{"formula": "C₄H₁₄Cl₄HgN₂", "sg": "P2₁/c", "xc": "r2SCAN+rVV10", "mean Bader basin volume (N) [Å³]": 12.8, "mean Bader basin volume (H) [Å³]": 4.8, "mean Bader basin volume (Hg) [Å³]": 19.7, "mean Bader basin volume (C) [Å³]": 8.2, "mean Bader basin volume (Cl) [Å³]": 30.7}
{"formula": "SrAuGa", "sg": "P6₃/mmc", "xc": "r2SCAN meta-GGA", "mean Bader basin volume (Sr) [Å³]": 19.4, "mean Bader basin volume (Au) [Å³]": 33.2, "mean Bader basin volume (Ga) [Å³]": 23.1}
{"formula": "Ba₄Pd₃O₉", "sg": "P1", "xc": "r2SCAN meta-GGA", "mean Bader basin volume (Ba) [Å³]": 23.1, "mean Bader basin volume (Pd) [Å³]": 13.0, "mean Bader basin volume (O) [Å³]": 13.1}
{"formula": "Ti3TaIr12", "sg": "P4/mmm", "xc": "r2SCAN meta-GGA", "mean Bader basin volume (Ti) [Å³]": 8.3, "mean Bader basin volume (Ta) [Å³]": 10.9, "mean Bader basin volume (Ir) [Å³]": 16.2}
{"formula": "ZrSiAs", "sg": "Pnma", "xc": "r2SCAN meta-GGA", "mean Bader basin volume (Zr) [Å³]": 13.9, "mean Bader basin volume (Si) [Å³]": 17.6, "mean Bader basin volume (As) [Å³]": 23.0}
{"formula": "Sr8Bi5Sb", "sg": "I-4", "xc": "r2SCAN+rVV10", "mean Bader basin volume (Sr) [Å³]": 22.0, "mean Bader basin volume (Bi) [Å³]": 56.2, "mean Bader basin volume (Sb) [Å³]": 54.8}
{"formula": "Y₂Ni₄GeAs₃", "sg": "P-4m2", "xc": "r2SCAN meta-GGA", "mean Bader basin volume (Y) [Å³]": 14.9, "mean Bader basin volume (Ni) [Å³]": 13.4, "mean Bader basin volume (Ge) [Å³]": 16.5, "mean Bader basin volume (As) [Å³]": 19.2}
{"formula": "quadruple perovskite LuCu₃Fe₄O₁₂", "xc": "r2SCAN+U", "mean Bader basin volume (Lu) [Å³]": 11.7, "mean Bader basin volume (Cu) [Å³]": 9.2, "mean Bader basin volume (Fe) [Å³]": 7.2, "mean Bader basin volume (O) [Å³]": 10.9}
{"formula": "BaGeTe₂", "sg": "C2/c", "xc": "r2SCAN+rVV10", "mean Bader basin volume (Ba) [Å³]": 29.6, "mean Bader basin volume (Ge) [Å³]": 25.9, "mean Bader basin volume (Te) [Å³]": 48.3}
{"formula": "HgTl₂Pb₂", "sg": "I4/mmm", "xc": "r2SCAN meta-GGA", "mean Bader basin volume (Hg) [Å³]": 28.7, "mean Bader basin volume (Tl) [Å³]": 29.1, "mean Bader basin volume (Pb) [Å³]": 31.2}
{"formula": "BaNiRh₂", "sg": "R3m", "xc": "r2SCAN meta-GGA", "mean Bader basin volume (Ba) [Å³]": 28.4, "mean Bader basin volume (Ni) [Å³]": 16.2, "mean Bader basin volume (Rh) [Å³]": 22.2}
{"formula": "Ca₂HfPt₄Ga₃", "sg": "P-4m2", "xc": "r2SCAN meta-GGA", "mean Bader basin volume (Ca) [Å³]": 13.6, "mean Bader basin volume (Hf) [Å³]": 14.8, "mean Bader basin volume (Pt) [Å³]": 26.2, "mean Bader basin volume (Ga) [Å³]": 15.4}
{"formula": "Sr₂MgGa₄Sn₃", "sg": "P-4m2", "xc": "r2SCAN meta-GGA", "mean Bader basin volume (Sr) [Å³]": 21.8, "mean Bader basin volume (Mg) [Å³]": 9.3, "mean Bader basin volume (Ga) [Å³]": 27.3, "mean Bader basin volume (Sn) [Å³]": 31.6}
{"formula": "CaRhSb₂", "sg": "P4/nmm", "xc": "r2SCAN meta-GGA", "mean Bader basin volume (Ca) [Å³]": 14.2, "mean Bader basin volume (Rh) [Å³]": 20.6, "mean Bader basin volume (Sb) [Å³]": 31.0}
{"formula": "Cs₂AuCl", "sg": "Cmcm", "xc": "r2SCAN+rVV10", "mean Bader basin volume (Cs) [Å³]": 39.5, "mean Bader basin volume (Au) [Å³]": 39.1, "mean Bader basin volume (Cl) [Å³]": 39.4}
{"formula": "Sr₂PdCu₄Ga₃", "sg": "P-4m2", "xc": "r2SCAN meta-GGA", "mean Bader basin volume (Sr) [Å³]": 18.2, "mean Bader basin volume (Pd) [Å³]": 21.9, "mean Bader basin volume (Cu) [Å³]": 17.5, "mean Bader basin volume (Ga) [Å³]": 19.4}
{"formula": "Th₂FeB₁₀", "sg": "Pbam", "xc": "r2SCAN meta-GGA", "mean Bader basin volume (Th) [Å³]": 19.2, "mean Bader basin volume (Fe) [Å³]": 10.5, "mean Bader basin volume (B) [Å³]": 8.3}
{"formula": "BaRh₃GeB", "sg": "Cmcm", "xc": "r2SCAN meta-GGA", "mean Bader basin volume (Ba) [Å³]": 23.5, "mean Bader basin volume (Rh) [Å³]": 19.8, "mean Bader basin volume (Ge) [Å³]": 17.1, "mean Bader basin volume (B) [Å³]": 7.5}
{"formula": "BaRu₄B₄", "sg": "P4₂/n", "xc": "r2SCAN meta-GGA", "mean Bader basin volume (Ba) [Å³]": 21.4, "mean Bader basin volume (Ru) [Å³]": 15.3, "mean Bader basin volume (B) [Å³]": 8.8}
{"formula": "Ni₂CuAuN", "sg": "P4/mmm", "xc": "r2SCAN meta-GGA", "mean Bader basin volume (Ni) [Å³]": 9.8, "mean Bader basin volume (Cu) [Å³]": 9.5, "mean Bader basin volume (Au) [Å³]": 18.8, "mean Bader basin volume (N) [Å³]": 8.1}
{"formula": "Y₈Si₃SeS₄", "sg": "R-3m", "xc": "r2SCAN meta-GGA", "mean Bader basin volume (Y) [Å³]": 15.7, "mean Bader basin volume (Si) [Å³]": 33.0, "mean Bader basin volume (Se) [Å³]": 31.0, "mean Bader basin volume (S) [Å³]": 28.9}
{"formula": "Ni₃Pd₄", "sg": "C2/m", "xc": "r2SCAN meta-GGA", "mean Bader basin volume (Ni) [Å³]": 11.0, "mean Bader basin volume (Pd) [Å³]": 15.0}
{"formula": "Sr₃Au₉Ge₂", "sg": "Pnnm", "xc": "r2SCAN meta-GGA", "mean Bader basin volume (Sr) [Å³]": 17.7, "mean Bader basin volume (Au) [Å³]": 23.8, "mean Bader basin volume (Ge) [Å³]": 17.6}
{"formula": "Y₃AuZn₈", "sg": "R3m", "xc": "r2SCAN meta-GGA", "mean Bader basin volume (Y) [Å³]": 16.1, "mean Bader basin volume (Au) [Å³]": 25.5, "mean Bader basin volume (Zn) [Å³]": 17.6}